DFT results

[r2SCAN with HSE06's shift] amorphous Ge22As13Se59Te6 (remark: a learned potential made the glass): RI at 1550 nm = 2.706
[r2SCAN with HSE06's shift] Te0.62Ge0.22Sb0.16 glass (remark: a learned potential made the glass): RI at 1550 nm = 4.727
[r2SCAN with HSE06's shift] amorphous Ge17Sb11Se72 (remark: a learned potential made the glass): RI at 1550 nm = 2.678
[r2SCAN with HSE06's shift] Te0.34Ge0.3As0.27Sb0.09 glass (remark: a learned potential made the glass): RI at 1550 nm = 4.558
[r2SCAN with HSE06's shift] Te0.42Se0.29Ge0.16Ag0.13 glass (remark: a learned potential made the glass): RI at 1550 nm = 4.187
[r2SCAN with HSE06's shift] Se0.56Ge0.27Te0.17 glass (remark: a learned potential made the glass): RI at 1550 nm = 2.688
[r2SCAN with HSE06's shift] Te0.37Se0.32Si0.31 glass (remark: a learned potential made the glass): RI at 1550 nm = 2.485
[r2SCAN with HSE06's shift] amorphous Ge37Si24Se39 (remark: a learned potential made the glass): RI at 1550 nm = 3.679
[r2SCAN with HSE06's shift] Se0.55Ge0.25In0.2 glass (remark: a learned potential made the glass): RI at 1550 nm = 3.220
[r2SCAN with HSE06's shift] Se0.57Sb0.35Ge0.08 glass (remark: a learned potential made the glass): RI at 1550 nm = 3.347
[r2SCAN with HSE06's shift] amorphous Ga15Se85 (remark: a learned potential made the glass): RI at 1550 nm = 2.751
[r2SCAN with HSE06's shift] Se0.84In0.16 glass (remark: a learned potential made the glass): RI at 1550 nm = 2.896
[r2SCAN with HSE06's shift] Si0.49Te0.37Ge0.14 glass (remark: a learned potential made the glass): RI at 1550 nm = 3.827
[r2SCAN with HSE06's shift] amorphous As39Se42S19 (remark: a learned potential made the glass): RI at 1550 nm = 2.723
[r2SCAN with HSE06's shift] Sb0.41Se0.32Ge0.27 glass (remark: a learned potential made the glass): RI at 1550 nm = 4.695
[r2SCAN with HSE06's shift] Ge0.33Te0.31As0.3Sb0.06 glass (remark: a learned potential made the glass): RI at 1550 nm = 4.893
[r2SCAN with HSE06's shift] Se0.43Ge0.4As0.17 glass (remark: a learned potential made the glass): RI at 1550 nm = 3.438
[r2SCAN with HSE06's shift] Te0.37Se0.36Si0.27 glass (remark: a learned potential made the glass): RI at 1550 nm = 2.579
[r2SCAN with HSE06's shift] S0.62Sb0.17As0.11Ge0.1 glass (remark: a learned potential made the glass): RI at 1550 nm = 2.415
[r2SCAN with HSE06's shift] amorphous Ge46Te41Se13 (remark: a learned potential made the glass): RI at 1550 nm = 4.356
[r2SCAN with HSE06's shift] amorphous Sb46Ge24Te30 (remark: a learned potential made the glass): RI at 1550 nm = 5.472
[r2SCAN with HSE06's shift] Se0.37S0.24Ge0.2As0.19 glass (remark: a learned potential made the glass): RI at 1550 nm = 2.429
[r2SCAN with HSE06's shift] amorphous As17Ge15Sb5Te63 (remark: a learned potential made the glass): RI at 1550 nm = 4.368
[r2SCAN with HSE06's shift] amorphous Ge38S38Te24 (remark: a learned potential made the glass): RI at 1550 nm = 3.035